Simulation summary

At the DFT-r2SCAN level, Tl2ReF7 in C2/c shows an energy above hull of 3 meV/atom, a cohesive energy of 4.05 eV/atom, a density of 7.37 g/cm³ and a formation energy with spin-orbit coupling of -2.216 eV/atom.